Simulation summary

[PBEsol on r²SCAN+rVV10 geometries] slab model of the monoclinic HfO₂ (010) surface (P21/c, free-standing, 6 cation layers), 2 × (O → NH) per face per cell, cell area 26 Å² (remark: not checked against measurements): surface formation energy (mean of both faces, relative to the crystal and free NH3 and H2O at 0 K) = 2.62 J m-2, ΔE vs. bulk m-phase (P21/c) and free NH₃ and H₂O at 0 K = 717.8 meV per cation, reaction energy relative to the bare film per O replaced by NH, with NH₃ consumed and H₂O released (negative if favorable) = 0.938 eV
[HSE06 on r²SCAN+rVV10 geometries] slab model of the orthorhombic Pbcn Hf₀.₅Zr₀.₅O₂ (110) surface (free-standing, 4 cation layers), Miller indices referred to a 5.0 × 5.7 × 5.2 Å cell, alternating Hf and Zr planes, clean surface (remark: not checked against measurements): surface formation energy (mean of both faces) = 1.42 J m-2, total energy relative to the bulk m-phase (P21/c) = 518.7 meV per cation, bulk energy difference ΔE, parent phase minus monoclinic (P21/c) phase = 84.5 meV per cation, absolute vacuum-level difference between the two surfaces = 0.00 eV
[LDA on r²SCAN+rVV10 geometries] a free-standing (100) film of 6 cation layers cut from polar orthorhombic (Pca21) ZrO2, polar axis c, 2×1 cell, bare (remark: not checked against measurements): surface formation energy (mean of both faces) = 1.74 J m-2, total energy relative to the bulk m-phase (P21/c) = 505.4 meV per cation, bulk energy difference ΔE, parent phase minus monoclinic (P21/c) phase = 40.1 meV per cation, absolute vacuum-level difference between the two surfaces = 0.00 eV